Simulation summary

compound, system, functional, remark, ruthenium–oxygen bond length [Å], d_min(Ru–Ru) [Å], longest Ru–Ru bond [Å], substrate–adsorbate bond distance d(Ru–S) [Å]
Ru(0001) surface with a 1/4 ML p(2×2) oxygen adlayer in hcp hollow sites, "surface Ru atom (bonded to O and 9 Ru, and to S of the adsorbate; 1.1 Å below the adsorbate-free surface's top heavy atom) beside intact adsorbed COS, surface coverage 0.99 nm⁻²", r2SCAN+rVV10, "partly dissociated, with a bond stretched by over 18%; at best metastable, as a reacted form is lower", 2.03, 2.60, 2.83, 2.37